Simulation summary

r²SCAN run on HfZrO4 (Pc), N on O's site, on the O site with 2 Hf + 2 Zr neighbours at a mean 2.19 Å, net spin 1 μB at charge +4 and 0 μB at charge +3 (remark: it has rearranged away from the named sites; one charge is never the lowest (negative U); such values missed their lab check) finished: effective phonon energy at charge +4, +4/+3 configuration coordinate = 31 meV, ΔE_rel at q = +3, initial geometry q = +4 = 1.34 eV, electron–phonon coupling strength (Huang–Rhys factor) in charge state +3, from the geometry of charge state +4 = 35, effective phonon energy at charge +3, +4/+3 configuration coordinate = 33 meV, emission FWHM at 0 K for electron capture in charge state +4 = 0.57 eV
HSE06 on r²SCAN geometries run on amorphous Ga-Zn-O with Ga:Zn = 1:2, Zn atom (bonded to 4 O; 3.18 Å from the defect) at an O vacancy (charge 0; the missing O was bonded to 2 Ga and 1 Zn; nearest metals Zn at 1.5 Å, Ga at 1.9 Å, Ga at 2.4 Å, Zn at 3.2 Å and Zn at 3.4 Å) (remark: such values missed their lab check; a learned potential made the glass) finished: ⁶⁷Zn quadrupolar coupling constant C_Q = 35.0 MHz
r²SCAN+rVV10 run on one Zn atom on free-standing monolayer 1T-PtSe2 with one Pt vacancy (remark: not checked against measurements; may not be converged; a trap on the path costs more to leave; from below, a trap on the path costs more to leave; the highest hop lies on one face, not in the crossing; leaving the opening costs more; this method shows no barrier at that structure) finished: penetration barrier from above, relative to the landing site = -0.06 eV
HSE06 on r²SCAN geometries run on amorphous Ga-Zn-O with Ga:Zn = 1:5, O atom (bonded to 2 Ga and 1 Zn at 1.82 to 2.00 Å), sample 7, generated by quenching, no defect introduced (remark: such values missed their lab check; a learned potential made the glass) finished: ¹⁷O quadrupole coupling constant (C_Q) = 4.92 MHz
r²SCAN run on tetragonal VAl3 (I4/mmm, No. 139), tI8 D0₂₂, shear loading on (001) toward [010], all other stresses relaxed finished: strain normal to the shear plane at 1.4% shear strain = 0.0 %, strain normal to the shear plane at 3.5% shear strain = 0.1 %, strain normal to the shear plane at 7% shear strain = 0.4 %, strain normal to the shear plane at 10.5% shear strain = 1.0 %, strain normal to the shear plane at 14% shear strain = 1.6 %, strain normal to the shear plane at 17.5% shear strain = 2.4 %
TASK on r²SCAN geometries run on β-Ga2O3:V (C2/m) with [V] = 1.6×10²¹ cm⁻³ (4.17% of the Ga sites), periodic neutral impurity centers of C1h symmetry, 6 O in the first coordination shell, pristine r2SCAN lattice vectors, non-SOC calculation (remark: not checked against measurements) finished: second-lowest minority-spin V d conduction-band level, mean energy above the VBM = 6.77 eV, second-lowest minority-spin V d conduction-band level, bottom above the VBM = 6.15 eV, highest energy of the second-lowest minority-spin vanadium d level in the conduction band above the valence-band top = 8.14 eV, filling of the second-lowest minority-channel V d resonance in the conduction band = 0.0 %, V character of the second-lowest minority-spin V-d level in the CB = 59 %
GGA-PBEsol run on interstitial B at the coincidence interface of B20 CoSi(001) with Ta-terminated WC-type TaN(0001), one solute atom per 1.54 nm², matched at 8:21 surface cells, rotated by 0°, TaN strained by -0.5% and -1.5% (remark: the same calculation in r2SCAN missed its lab check; an idealized interface, with no sites tried inside the TaN; the interface was relaxed in a higher electronic state; the conductor would break within itself first) finished: ΔW_sep per solute atom (Rice-Wang), solute on the TaN fracture surface, negative for embrittlement = 0.43 eV
rev-vdW-DF2//r²SCAN+rVV10 run on InP(110) clean surface, neutral Se atom on P's site, surface cell area 1.47 nm² (remark: r2SCAN+rVV10 missed its lab check) finished: segregation energy from the 6th layer to the outermost layer, negative when segregation is favoured = -0.86 eV, total-energy difference E_2nd layer − E_6th layer = -0.34 eV, segregation energy from the sixth atomic layer to the third atomic layer, negative if favourable = -0.19 eV, segregation energy to the 4th atomic layer from the 6th (negative = energetically favored) = -0.09 eV
HISS run on V_O near the orthorhombic HfO2(100)/amorphous SiO2 interface, orthorhombic HfO2, 1.8 Å from interface 2, Hf CN = 3 (remark: one site in one model; shallow levels aren't counted) finished: stable charge state with the Fermi level at the VBM of orthorhombic HfO2 = 2 e, preferred charge state with EF at the bottom of the conduction band of orthorhombic HfO2 = -2 e
r²SCAN ΔSCF on r²SCAN+rVV10 geometries run on adsorbate-free Ir(111), O atom (in C4H10AlO; bonded to C and Al, and to Ir of the surface) of the adsorbed product of the step AlMe2(OiPr) → AlMe(OiPr)* + Me*, coverage 0.98 × 10¹⁴ cm⁻² (remark: not checked against measurements; the product may have lower forms) finished: core-level O 1s binding-energy shift (relative to O bonded to C and Al in gaseous AlMe2(OiPr), after adding the adsorbate-free surface's work function) = -0.30 eV, initial-state part of the O 1s shift (relative to O bonded to C and Al in gaseous AlMe2(OiPr), after adding the adsorbate-free surface's work function) = 2.54 eV, final-state (screening) part of the O 1s shift (relative to O bonded to C and Al in gaseous AlMe2(OiPr), after adding the adsorbate-free surface's work function) = -2.84 eV
optB86b-vdW on r²SCAN geometries run on MoSi2 (I4/mmm), Mn on Mo's site (remark: not checked against measurements; may not be converged with the cell's size) finished: dissolution energy of Mn with elemental bulk Mn and Mo as reference states = 0.84 eV
r²SCAN ΔSCF on r²SCAN+rVV10 geometries run on adsorbate-free Si(100) with buckled Si-Si dimers in a p(2×2) arrangement, C atom (in C12H29N3Ta; bonded to 2 H, N and C; one of 4 alike) of reacted Ta(NtBu)(NEt2)3 (split into C12H29N3Ta (on Si) and C4H10N (on Si)), coverage 0.42 × 10¹⁴ cm⁻² (remark: not checked against measurements; other products may be lower) finished: core-level C 1s binding-energy shift (relative to C bonded to 2 H, N and C in gaseous Ta(NtBu)(NEt2)3, a mean over 6 such atoms) = 0.60 eV, initial-state part of the C 1s shift (relative to C bonded to 2 H, N and C in gaseous Ta(NtBu)(NEt2)3, a mean over 6 such atoms) = 1.80 eV, final-state (screening) part of the C 1s shift (relative to C bonded to 2 H, N and C in gaseous Ta(NtBu)(NEt2)3, a mean over 6 such atoms) = -1.20 eV
transition-state theory on r²SCAN+rVV10 run on α-cristobalite SiO2(101) surface with a single-silanol density of 4.9 nm⁻², reaction O-Mn(C5H5)* + NH3 → O-Mn(NH2)* + CpH (co-reactant's ligand exchange; following O-H* + MnCp2 → O-Mn(C5H5)* + CpH; the grafted Mn is bonded to one O and one OH of the surface), surface cell area 1.63 nm² (remark: this method missed its lab check on barriers; the products lie above the transition state; the reference surface isn't in its lowest form) finished: common logarithm of the rate constant in s⁻¹ for the adsorbed reactant to cross the barrier at 400 °C = 3.5
GGA-PBEsol run on Ru at the coincidence-site interface joining Rh(111) to TiN(001), 1 solute per 1.00 nm², 16:11 surface unit cell match, twist angle 4.3°, TiN strain 2.4% and -0.8% (remark: the same calculation in r2SCAN missed its lab check; an idealized interface, with no sites tried inside the TiN) finished: ΔW_sep per solute atom (Rice-Wang), solute on the TiN fracture surface, negative for embrittlement = 3.39 eV
B3LYP-D4/C-PCM run on second transition-state structure of Si-N bond rupture in aqueous Si(NH2)(OH)2-N(SiH3)2 (Si₃N₄ cluster) by OH⁻ plus N(CH3)4⁺, 3 further explicit waters, etchant at 1 mol/L, its parts already together, associative path; at this point: H transfer finished: r(Si–N_leaving) = 1.783 angstrom, imaginary frequency magnitude = 1008 cm⁻¹
LAK ΔSCF on r²SCAN geometries run on amorphous phase of In-Ga-Zn-O with 3:2:1 cation stoichiometry, Ga atom (with a share of the trapped electrons; neighbours O at 1.92, 1.94 and 1.96 Å; nearest metal In at 2.70 Å; 2.84 Å from the defect) at an O vacancy holding one H (charge -1; as H on metal; the missing O was bonded to 1 In and 2 Ga; nearest metals Ga at 1.8 Å, In at 2.4 Å, Ga at 2.8 Å, In at 3.4 Å and Ga at 3.5 Å) (remark: not checked against measurements; a learned potential made the glass; it may ionize in a larger cell; metals trap two of the electrons, and in HSE06 such forms are almost never as stable as charge +1; without the cell's charged background, about 0.2 eV higher per unit of positive charge) finished: core-electron binding energy shift ΔCEBE of Ga 2p from the Ga mean in the defect-free film = -0.93 eV
PBEsol on HSE06 geometries run on MgO (Fm-3m), Co on Mg's site, charge +2, spin 1/2, about D3d symmetry, nucleus: Mg with 6 O at 2.07 to 2.13 Å, 2.99 Å from the atom with the most spin, mean of 12 alike (remark: a mean over unlike nuclei or directions; another electronic state than HSE06's; the sign means little, as η is near 1) finished: CQ(²⁵Mg) = 1.76 MHz
optB88-vdW//rev-vdW-DF2 run on SiH3Cl adsorbed on Si-terminated CoSi2(111) precovered with 5.4 Co per nm², 1.12 nm² cell (remark: the same calculation in rev-vdW-DF2 missed its lab check on clean surfaces; an adsorbed state may be short-lived; it may split as it lands; it binds differently on the clean surface) finished: E_ads − E_ads(clean surface), positive if weaker = -1.84 eV
ωB97M-V//ωB97X-D3(BJ) run on intermediate of the gas-phase ligand exchange BBr3 + Al(N(CH3)2)3 → BBr2N(CH3)2 + Al(N(CH3)2)2Br, spin multiplicity 1, containing both the breaking and the forming bonds (remark: not checked against measurements) finished: ΔH_298 with respect to the isolated reactants = -183.7 kJ mol⁻¹
PBEsol on r²SCAN+rVV10 geometries run on isolated slab with 5 metal-atom layers built from bulk Fm-3m HfO2 in the (111) orientation, HF adsorbed on both faces, 1 per 44 Å² on each (remark: not checked against measurements; the film left that phase as it relaxed, and what it became depends on the search; sensitive to the arrangement of H) finished: abs(E_vac(top face) − E_vac(bottom face)) = 0.00 eV
r²SCAN run on amorphous Ga-Zn oxide (Ga:Zn = 2:1), O atom (bonded to 2 Ga and 1 Zn at 1.85 to 1.96 Å), defect-free, quenched sample 7 (remark: such values missed their lab check; a learned potential made the glass) finished: ¹⁷O quadrupole coupling constant (C_Q) = 5.86 MHz, quadrupolar asymmetry parameter ηQ = 0.58
GGA-PBEsol run on (110) BaTiO3/BaSnO3 perovskite SL, 2 and 2 cation planes in turn, stress-free, space group Pma2, pseudocubic axes a ≤ b (remark: not checked against measurements; the cell is polar, so this may be a frozen ferroelectric's response) finished: point-charge polarization with formal ionic charges = 12.6 μC/cm2
optB88-vdW//rev-vdW-DF2 run on MoF5 on Mo3Si(110) with Si termination and an Mo precoverage of 17.7 per nm², 1.35 nm² surface supercell (remark: the same calculation in rev-vdW-DF2 missed its lab check on clean surfaces; an adsorbed state may be short-lived; it may split as it lands) finished: adsorption energy, with more negative values meaning stronger binding = -5.84 eV
r²SCAN run on an O vacancy near the interface of SiO2 on the polar faces of 4H-SiC, 5.0 Å into the amorphous SiO2 from interface 1, the Si face, (0001), of 4H-SiC against SiO2 (remark: one site in one model; a metastable level in HSE06; the same calculation in HSE06 missed its lab check) finished: ε(+2/+1) − E_VBM, 4H-SiC = 0.03 eV
RPBE//r²SCAN+rVV10 run on β-ZrF4(100) with one additional formula unit of ZrF4, reaction Zr(CF3COO)2* + F* + CF3COOH(g) → Zr(CF3COO)3* + HF(g) at the added Zr atom (originally bonded to 6 F), surface unit cell of 1.54 nm² (remark: not checked against measurements) finished: ligand uptake energy (negative = exothermic) = 0.24 eV
r²SCAN run on amorphous Ga-Zn-O with Ga:Zn = 5:1, Zn atom (bonded to 5 O; to 4 O without the defect; 3.30 Å from the defect) at interstitial H (charge +1; as a hydroxyl; nearest metals Ga at 2.4 Å, Zn at 2.5 Å, Ga at 3.0 Å, Ga at 3.1 Å and Ga at 3.2 Å) (remark: not checked against measurements; a learned potential made the glass; without the cell's charged background, about 0.2 eV higher per unit of positive charge; with the core hole its sign may differ) finished: Zn 1s BE shift (initial state only) vs. mean Zn BE of the defect-free film = 0.24 eV, initial-state ΔBE(Zn 1s) vs. the same atom without the defect = -0.20 eV
ωB97M-V/SMD//B3LYP-D4 run on fourth intermediate in the aqueous cleavage of the Si-N bond of Si(NH2)2-NH in the ring Si(NH2)2NH(SiH2NH)3 (a cluster model of silicon nitride) by acid hydrolysis with H3O⁺, 3 further explicit waters, etchant at 1 mol/L, associative path; at this point: adduct finished: Si-N WBO (bond to leaving group) = 0.44, IAO charge on the central Si atom = 1.74 e, IAO charge on the leaving N = -0.94 e, bond order (Wiberg) of the new Si–O linkage = 0.74
RPBE//rev-vdW-DF2 run on elementary step CH3CH(CH3)OH* → CH3CH(CH3)O* + H* on the Rh(111) surface precovered by 2.5 Me-amd nm⁻², 1.57 nm² cell, Me-amd: N,N'-dimethylacetamidinate (remark: the reactant is unbound in this method, so this means little) finished: activation energy from the adsorbed reactant = 1.26 eV
BEEF-vdW on rev-vdW-DF2 geometries run on bare Pt(111) substrate, ordered monolayer of the carboxylic acid C9H18O2 (R-COOH → RCOO* + ½ H2, R = octyl), 5 molecules per square nanometre, with 1 in the computational cell (remark: not checked against measurements) finished: monolayer formation energy per molecule from the uncoated substrate and the vapor (negative values favorable) = -0.33 eV, bare-surface work function Φ0 = 5.92 eV
LAK on r²SCAN geometries run on amorphous phase of In-Ga-Zn-O with 2:1:2 cation stoichiometry, metal with a share of the trapped electrons at interstitial H (charge -1; with two electrons trapped on metals) (remark: such values missed their lab check; a learned potential made the glass; most sites may ionize in a larger cell; most sites include a lasting rearrangement of the glass; most sites are probably less stable than at charge +1) finished: mean abs(C_Q) of ⁶⁷Zn for 13 sites with Zn as that atom = 21.5 MHz, minimum magnitude of the ⁶⁷Zn quadrupolar coupling constant C_Q over 13 sites where that atom is Zn = 12.3 MHz, ⁶⁷Zn C_Q magnitude (max of 13 Zn sites) = 32.4 MHz, ⁶⁷Zn C_Q magnitude std. dev. (1σ, 13 Zn sites) = 6.1 MHz
r²SCAN+rVV10 on r²SCAN geometries run on cubic Nb (Im-3m, No. 229), cleavage through a sheet of interstitial H in the (110) plane, 1 H per 4 primitive in-plane unit cells (planar density 3.24 × 10¹⁴ cm⁻²), electrically neutral cell, fracture plane between layers initially 2.34 Å apart finished: segregation energy per H atom from the bulk to the relaxed fracture surface (negative for an embrittler) = -0.52 eV, relaxed (W_sep − W_sep,pure)/W_sep,pure = -5.4 %
DFT-LDA run on perovskite BaTiO3 with 1 In for Ti and 1 Nb for Ti in 8 formula units, lowest arrangement found, stress-free, space group Cm, pseudocubic axes a ≤ b ≤ c, single domain at 0 K and fixed strain (remark: the same calculation in r2SCAN+rVV10 missed its lab check; seems to include a switch that may be irreversible; the cell is polar, so this may be a frozen ferroelectric's response) finished: dielectric constant along b between fields of ±1 MV/cm = 192, field-induced polarization at 1 MV/cm along the b axis, for the stiffer field polarity = 5.72 μC/cm2, b-axis energy storage density (ESD) at 1 MV/cm in the stiffer sense = 2.58 J/cm³, induced polarisation along the b axis at 1 MV/cm (softer polarity) = 28.18 μC/cm2, volumetric capacitive energy density at 1 MV cm⁻¹ along b, for the field sign giving the larger induced polarization = 3.06 J/cm³